Calculated properties

Calculations on an O–Si defect pair (O_P–Si_Ga) in gallium(III) phosphide (GaP) (charge 0, Cs symmetry, atom: the defect's O, with 1 Si and 1 Ga as neighbours) with r2SCAN yield an angle at the oxygen atom between its bonds to Si and Ga of 145 deg.